Crystal  Space group  System  Functional  Result  measured
ScPb2TaO6 (scandium lead tantalum oxide)  Pmm2  -2% uniaxial strain along [001]  PBE  lattice parameter a 4.065 angstrom; lattice constant b 8.238 angstrom; cell parameter along the c axis 4.195 angstrom; density ρ 8.704 g/cc; average nearest-neighbor distance 2.066 angstrom; minimum first-shell distance around Sc 2.002 angstrom  -
ordered Sn1.5GeSi0.5N4  Pm  -  PBE  lattice parameter a 8.271 angstrom; lattice constant b 3.252 angstrom; cell parameter along the c axis 8.306 angstrom; density ρ 5.359 g/cc; average nearest-neighbor distance 1.896 angstrom; angle β between the conventional lattice vectors a and c 117.1 °  -
ordered Sn0.5Ge0.5N  I-42d  at 3 GPa  PBE  lattice parameter a 5.583 angstrom; cell parameter along the c axis 7.381 angstrom; density ρ 6.333 g/cc; average nearest-neighbor distance 2.052 angstrom; minimum first-shell distance around Ge 1.888 angstrom; longest Ge–X distance (X = first-shell neighbor) 1.888 angstrom  -
Ni2NH  P-4m2  at 16 GPa  PBEsol  lattice parameter a 2.547 angstrom; cell parameter along the c axis 4.620 angstrom; density ρ 7.333 g/cc; average nearest-neighbor distance 1.682 angstrom; minimum first-shell distance around Ni 1.643 angstrom; longest Ni–X distance (X = first-shell neighbor) 1.800 angstrom  -
ordered Ta0.5Nb0.5C  Cm  -  PBE  lattice parameter a 10.51 angstrom; lattice constant b 3.172 angstrom; cell parameter along the c axis 8.944 angstrom; density ρ 10.99 g/cc; average nearest-neighbor distance 2.229 angstrom; angle β between the conventional lattice vectors a and c 115.2 °  -
TiLuO3 (titanium lutetium oxide)  P3m1  at 5 GPa  PBE  lattice parameter a 3.412 angstrom; cell parameter along the c axis 5.539 angstrom; density ρ 8.054 g/cc; average nearest-neighbor distance 2.100 angstrom; mean bond length between the Lu site and its 7 nearest neighbours 2.264 angstrom  -
Ti3V2N5 (titanium vanadium nitride)  Immm  -  r2SCAN  lattice parameter a 2.958 angstrom; lattice constant b 4.188 angstrom; cell parameter along the c axis 14.82 angstrom; density ρ 5.708 g/cc; average nearest-neighbor distance 2.083 angstrom  -
paraelectric lithium tantalate  -  +2% uniaxial strain along [0001]  PBEsol  lattice parameter a 5.154 angstrom; cell parameter along the c axis 13.94 angstrom; density ρ 7.330 g/cc; average nearest-neighbor distance 1.966 angstrom; minimum first-shell distance around Ta 1.986 angstrom; longest Ta–X distance (X = first-shell neighbor) 1.986 angstrom  unstrained LiTaO3 (R3c): density = 7450 kg/m³ (single crystal, trigonal 3m); unstrained LiTaO3 (trigonal, R-3c): a = 5.22, c = 13.763 Å
intermetallic TiTa2W2Cr  C2/m  +3.6% uniaxial strain along [100]  PBEsol  lattice parameter a 9.015 angstrom; lattice constant b 5.134 angstrom; cell parameter along the c axis 5.090 angstrom; density ρ 14.20 g/cc; average nearest-neighbor distance 2.699 angstrom; minimum first-shell distance around Ti 2.545 angstrom  -
Ga2AlN3 (gallium aluminum nitride)  R3  +1.2% biaxial strain in the (0001) plane  PBE  lattice parameter a 5.586 angstrom; cell parameter along the c axis 15.44 angstrom; density ρ 4.976 g/cc; average nearest-neighbor distance 1.940 angstrom; minimum first-shell distance around Ga 1.966 angstrom; longest Ga–X distance (X = first-shell neighbor) 1.998 angstrom  -
cubic dititanium carbide  -  -  PBEsol  lattice parameter a 8.550 angstrom; density ρ 4.580 g/cc; average nearest-neighbor distance 2.089 angstrom; minimum first-shell distance around Ti 2.089 angstrom; longest Ti–X distance (X = first-shell neighbor) 2.089 angstrom  a = 8.6 Å (ordered carbon vacancies, 33 at.% C)
ordered MnPS1.5Se1.5  R3  +1% biaxial strain in the (0001) plane  r²SCAN+rVV10  lattice parameter a 6.260 angstrom; cell parameter along the c axis 19.59 angstrom; density ρ 3.783 g/cc; average nearest-neighbor distance 2.216 angstrom; minimum first-shell distance around Mn 2.623 angstrom; longest Mn–X distance (X = first-shell neighbor) 2.726 angstrom  -